First-principles data

DFT-r2SCAN predicts that a Ga dangling bond with three N back-bonds plus an added Cl atom near the interface between Si₃N₄ and the polar faces of Al₀.₂₅Ga₀.₇₅N (in Al₀.₂₅Ga₀.₇₅N, 0.6 Å from the metal-polar Al₀.₂₅Ga₀.₇₅N(0001)/Si₃N₄ interface (no. 1)) (remark: one site in one model; shallow levels aren't counted; a lower structure may be missing; the passivant also bonds to other atoms; the carrier is trapped on other atoms nearby) has a stable charge state at the VBM of Al₀.₂₅Ga₀.₇₅N of 1 e and a q (EF at Al₀.₂₅Ga₀.₇₅N CBM) of 0.00 e. r2SCAN+rVV10 gives the band of the Hf-O stretch of O bonded to two Hf and Ru (the lower in wavenumber of 2 such; one mode per cell) at the reacting site after the step O-H* + RuCp2 → O-Ru(C5H5)* + CpH on HfO₂(1̄11) (monoclinic, hydroxylated, terminal OH 2.3/nm², bridging OH 2.3/nm²) (1.3 nm² supercell) (remark: such values missed their lab check in r2SCAN+rVV10; the product may have lower forms; less sure, as it couples to atoms that were held) a harmonic wavenumber of 513 cm-1. DFT-r2SCAN gives Al on In's site next to N on O's site in bixbyite In2O3 in Ia-3 (charge 0, C1 symmetry, atom: the defect's N, with 1 Al, 3 In and 2 O as neighbours) a largest principal self-force constant with all other atoms frozen of 17.2 eV/Å², a second-largest eigenvalue of the single-atom Hessian (all other atoms frozen) of 10.0 eV/Å² and an on-site force constant along the softest direction (all other atoms fixed) of 7.50 eV/Å². PBEsol on HSE06 geometries predicts that an Al–Be defect pair (Al_B–Be_B) in h-boron nitride in P6₃/mmc (at the measured lattice, charge +1, spin 1, about C1 symmetry, nucleus: N with 2 B at 1.42 Å and 1 Be at 1.55 Å, 2.54 Å from the atom with the most spin) has a ¹⁴N isotropic hyperfine coupling constant of 4.50 MHz, a ¹⁴N dipolar HFCC A_dip (A∥ = A_iso + 2A_dip) of 3.83 MHz, a ¹⁴N nuclear quadrupole coupling constant of -1.94 MHz and a spin-up minus spin-down electron count in the atom's Voronoi cell of 0.167 electrons. LDA on r2SCAN+rVV10 geometries gives a shorted thin-film capacitor of wurtzite-structured Al₀.₈₆B₀.₁₄N(0001) with Nb-terminated NbN(111) as top and bottom electrodes (thickness: 8 cation planes, alloy ordering: zigzag chains of the minority cation, electrodes: B1 NbN strained to the film, domain state: single) (remark: the same calculation in r2SCAN+rVV10 missed its lab check; an electrode reconstructed; an interface reacted; includes any change in the interface's bonding) an electron barrier with polarization pointing away from the electrode minus that with it pointing toward the electrode of -0.39 eV. r2SCAN+rVV10 gives an isolated slab with 6 metal-atom layers built from bulk P21/c ZrO₂ in the (111) orientation (bare, doped with 2 N for O and 1 O vacancy per 49 Å² cell, dopants in the second cation layer) (remark: this method missed its lab check; includes a lasting rearrangement of the host; includes a move of the O vacancy to the surface) an energy change on dopant segregation from the middle of the slab (negative if energetically preferred) of -0.393 eV per N. LAK on r2SCAN geometries gives an O atom (bonded to 2 Ga and 1 Zn; 3.37 Å from the defect) at interstitial H (charge -1; as a hydroxyl; nearest metals Ga at 2.5 Å, Zn at 2.6 Å, Ga at 2.7 Å, Zn at 2.7 Å and Zn at 2.9 Å) in amorphous oxide of Ga and Zn in the atomic ratio 2:1 (remark: such values missed their lab check; a learned potential made the glass; metals trap two of the electrons; includes a lasting rearrangement of the glass) a ¹⁷O quadrupole coupling C_Q (eQV_zz/h) of 4.23 MHz. r2SCAN+rVV10 gives antipolar orthorhombic Pbca ZrO₂ with an uncompensated oxygen-vacancy concentration of 1.56% of O sites (in its most stable orientation for a coherent match to the (001) plane of the polar polymorph under -2% biaxial strain, Zr₃₂O₆₃ supercell) (remark: not checked against measurements) a min(apc, bpc, cpc) of 4.960 angstrom, an intermediate pseudo-cubic cell parameter of 5.165 angstrom and a longest pseudocubic axis of 5.263 angstrom. r2SCAN+rVV10 predicts that Ti-for-Cu substitution at the Al-terminated θ-CuAl₂(001) ∥ 2L graphene CSL interface (energetically most stable site, solute density 1 per 1.08 nm², commensurate at 3:20 surface cells, rotated through 15°, graphene lattice strained by 3.5% and -0.4%) (remark: an idealized interface, with no sites tried inside the graphene) has a distance between the titanium solute and its closest aluminum neighbor of 2.61 angstrom, a distance between the titanium solute and its closest copper neighbor of 2.68 angstrom, a Ti solute charge from Bader analysis of 0.87 e and a volume of the Voronoi polyhedron around the Ti solute of 17.6 Å³. harmonic transition-state theory on rev-vdW-DF2 gives the reaction MoBr4* → MoBr3* + Br* on Si-terminated tetragonal MoSi2(112) precovered with 6.5 CH3 per nm² (1.24 nm² cell) (remark: this method missed its lab check on clean surfaces' barriers; the layer has a lower arrangement that the search missed; the surface itself rearranges; the layer rearranges into a higher form than its reference, and a lower one may exist; may include a further rebuilding of the surface; may be too fast, as any rise to the separated fragments isn't counted) a log10(reaction probability per collision from the gas) at 300 °C, site blocking by the layer ignored of -12.8. DFT-r2SCAN predicts that a P–N defect pair (P_Si–Nᵢ) in 4H-silicon carbide (4H polytype, charge +1, C1 symmetry, local vibrational mode: the 2nd highest of 4, mainly a stretch of C-P) has a fractional contribution to the mode kinetic energy from a C neighbour 1.36 Å away from the N of the defect of 0.78, a KE(defect P)/KE(mode) of 0.11 and a kinetic energy distribution (KED) fraction for one silicon atom in the vicinity of the defect of 0.08. r2SCAN+rVV10 gives an F atom (bonded to C; F-C 1.32 Å; one of 2 alike) of intact adsorbed hexafluoroacetylacetone (enol) on bare MgO(100) (coverage 0.71 per nm²) (remark: at best metastable, as a reacted form is lower; a bond of the surface opens) a vertical position with respect to the top non-H surface atom prior to adsorption of 4.0 angstrom. rev-vdW-DF2//r2SCAN+rVV10 predicts that the ligand transfer F* + BCl3 → Cl* + BFCl2, which hands Cl to a top La atom (originally bonded to 9 F; already with 2 Cl in place of as many F) on LaF₃(0001) (surface unit cell of 1.33 nm²) (remark: r2SCAN+rVV10 missed its lab check on barriers; other bonds change too; the saddle may be that of another motion) has a forward activation barrier starting from the adsorbed reactant of 0.26 eV, an ETS relative to the separated reactants of -0.75 eV and a reverse barrier height referenced to the adsorbed products of 0.21 eV. transition-state theory on r2SCAN+rVV10 predicts that the reaction Hf-N + H2 → Hf-H + H-N of one molecule with one Hf-N bond in a-Hf₂Si₂O₅N₂ (attack on Hf bonded to 4 O and 1 N, at one 2.05 Å bond chosen for a low-energy TS, the leaving N linked to 1 Si and 2 Hf with angles of 99° and 122° to that bond) (remark: not checked against measurements; a learned potential made the glass; may be several orders of magnitude too high; the search is unsure in glasses with a metal; the attacked bond doesn't fully break; no tunnelling or back reaction) has a decadic logarithm of the rate coefficient in s⁻¹ for a molecule in the site neighbouring the bond at 25 °C of 9.9 and a log₁₀ k_eff (effective rate per bond in s⁻¹, equilibrium with 1 bar gas, 25 °C) of -6.3. G0W0@ωB97X-D3(BJ)//ωB97X-D3(BJ) gives gaseous Zn(NCO)2 (name: bis(isocyanato)zinc) an IE of occupied level 1, numbered from the top with degenerate levels merged of 11.1 eV. DFT-HSE06 predicts that a substitutional Pt impurity at the Al site in ordered In₀.₁₂₅Al₀.₈₇₅N in Cm (chemically ordered alloy, 2a site, 4 N neighbors, mean bond length 1.91 Å) has a zero-phonon line (ZPL) for hole capture at q = -1 of 2.44 eV, a reorganisation energy λ for hole capture by a centre of charge -1 of 0.55 eV, a mean energy of the phonons coupled to hole capture by a centre of charge -1 of 74 meV, a HR factor S, lower limit (h⁺ capture, charge state -1) of 7.4, a ΔEb (classical, nonradiative hole capture, q = -1) of 1.63 eV and a photoluminescence peak energy for radiative recombination of a valence-band hole with the defect in charge state -1 of 1.89 eV. r2SCAN ΔSCF on r2SCAN+rVV10 geometries gives an O atom (in C2H5OSb; bonded to C and Sb) of the adsorbed product of the step O-H* + O-Sb(OEt)2* → (O)2Sb(OEt)* + EtOH (earlier: Sb(OEt)3 binds at O-H and loses OEt as EtOH) on amorphous SiO2 with 4.1 OH per nm² (coverage 0.69 per nm²) (remark: its lab check passed, but had no case like this; one small patch, and a learned potential made the glass; the surface is metastable, as it has a lower form; the product may have lower forms; less sure, as electrons probably drifted into a level that the hole pulls down) an O 1s core ionization energy (relative to the vacuum level of the surface with no adsorbate, calibrated using one experimental peak) of 537.03 eV, a ΔBE(O 1s) vs. the substrate peak of -1.17 eV and a core-hole screening contribution to the O 1s BE shift relative to the substrate signal of -0.58 eV. DFT-r2SCAN gives an O atom (bonded to 2 In and 1 Ga at 1.90 to 2.18 Å) in amorphous oxide of In and Ga in the atomic ratio 2:1 (melt-quench model no. 3, without defects) (remark: such values missed their lab check; a learned potential made the glass) a ¹⁷O quadrupole coupling C_Q (eQV_zz/h) of 3.58 MHz and a quadrupole asymmetry parameter η of 0.69. harmonic transition-state theory on rev-vdW-DF2 predicts that Si₂H₆(ads) → 2 SiH₃(ads) on Mo(110) with 7.1 preadsorbed F atoms per nm² (1.12 nm² surface supercell) (remark: this method missed its lab check on clean surfaces' barriers; the layer rearranges into a higher form than its reference, and a lower one may exist; an adsorbed state may be short-lived; no saddle, and the path may rise further) has a log10(k_rev/s⁻¹) at 300 °C, per site at unit coverages of 12.1. DFT-r2SCAN gives vacancy-assisted Al migration in hafnium carbide (HfC) in Fm3̄m (occupying the C lattice site, associated with a missing C atom) a Bader charge on Al at the saddle point of 0.30 e, a μ(Al) at the transition state of 0 Bohr magnetons, a transition-state relaxation volume of 18.9 Å³, a minimum Al-C distance at the transition state of 1.95 angstrom and a minimum Al-Hf distance at the transition state of 2.50 angstrom. G0W0 from r2SCAN + r2SCAN relaxation energies predicts that a Mo interstitial in ordered In₀.₂₅Al₀.₇₅As in P4̄3m (alloy with ordered site occupancies) (remark: a lower state may be missing; less sure for a partly filled d or f shell; not converged with the cell's size; not checked against measurements) has an ε(0/1+) − Ev of 1.11 eV. r2SCAN+rVV10 gives the band of the in-plane vibration of H bonded to three Ru (2 modes per cell) at the reacting site after the step Me* → CH2* + H* (earlier: Me is adsorbed alone) on bare Ru(0001) surface (1.0 nm² supercell) (remark: such values missed their lab check in r2SCAN+rVV10; the product may have lower forms) a harmonic wavenumber of the lowest mode in the band of 731 cm-1 and a harmonic vibrational frequency of the band's highest mode of 763 cm-1. BEEF-vdW on rev-vdW-DF2 geometries gives an ordered monolayer of C6H6O (R-OH → RO* + H*, R = phenyl, H* on a surface anion) on clean β-Ga₂O₃(010) (remark: not checked against measurements; the uncoated surface has a lower, rebuilt form; a small difference, which magnifies errors; at one density or more, includes a rearrangement of the surface) a grafting energy per additional molecule between grafting densities of 1.46 and 2.91 nm⁻² (negative = favourable) of -1.1 eV. r2SCAN+rVV10 gives hexagonal La₂O₃(0001), originally bare, with an adsorbed HBr density of 3.3 nm⁻² (surface unit cell of 1.20 nm²) (remark: a rebuilt layer, which a real surface needn't reach; from a provisional projection) an average O-La back-bond ICOHP before surface modification (bonds that stay intact, surface O that receives 1 added H) of -4.56 eV and a mean ICOHP of the intact O–La back bonds after modification, for surface O bonded to 1 added H of -2.73 eV.